Simulation summary

[r²SCAN+rVV10] CdMg2As2 in P3m1: m*_DOS,e = 0.82 m_0, m*_e along the lightest axis = 0.21 m_0, effective electron mass m_n* in the direction of largest mass = 0.23 m_0, splitting between the lowest and next conduction bands at the conduction band minimum = 1.34 eV, hole density-of-states effective mass = 1.06 m_0, lowest hole effective mass in any crystal direction = 0.18 m_0
[DFT-PBEsol] RuTiTe in F-43m: formation energy from the elements = -0.59 eV atom⁻¹
[isotropic Eliashberg theory in PBEsol] BeCo2YSi in P4/mmm: superconducting T_c within the isotropic approximation to Eliashberg theory = 0.0 K
[at 0 K, r²SCAN] Cs2Nb3ReO12 in R3: maximum r_ij^S = 41.41 pm/V, clamped Pockels figure of merit n³r maximised over direction = 432.6 pm/V, maximum ratio of clamped n³r to the dielectric constant in the field direction = 8.83 pm/V
[r²SCAN+rVV10] potassium hydride in P63/mmc: formation energy from the elements = -0.28 eV atom⁻¹; vs experiment: KH (rock salt, Fm-3m): formation enthalpy = -56 kJ/mol, or -0.29 eV/atom (298 K)
[hybrid DFT (HSE06)] TaTl3S4 in I-43m: formation energy from the elements = -0.76 eV atom⁻¹
[r²SCAN+rVV10] LuAgS2 in R-3m: K_0 = 78 GPa
[hybrid DFT (HSE06)] PbSrI4 in Pmc21: calculated minimum direct band gap = 3.21 eV